Simulation summary

crystal & case & method & remark & reaction energy E$_{rxn}$, non-interacting separate adsorbates [eV] \\
\hline
elementary step cyclo[C(CH$_{3}$)CH$_{2}$CH$_{2}$CH$_{2}$CH$_{2}$]* → cyclo[C(CH$_{3}$)CH$_{2}$CH$_{2}$CH$_{2}$CH]* + H* on the Rh(100) surface & - & rev-vdW-DF2 & not checked against measurements & -0.54 \\
the reaction CHC(O)O* → CHCO* + O* on Ir(100) & - & RPBE//rev-vdW-DF2 & not checked against measurements & 0.11 \\
reaction Ru(chd)(CO)3* → Ru(cyclo[CH2CHCHCHCHCH])(CO)3* + H* on Ru(10-15) & chd: 1,3-cyclohexadiene & rev-vdW-DF2 & this method puts whole depositions too far uphill; an adsorbate's ring lies on the surface, and has nearly left its metal & -0.85 \\
the reaction HfH(NH2)CpCl2* → HfH(NH2)Cl2* + (Cp)* on Hf/N-terminated HfN(100) & - & optB88-vdW//rev-vdW-DF2 & this method puts whole depositions too far uphill & -0.31 \\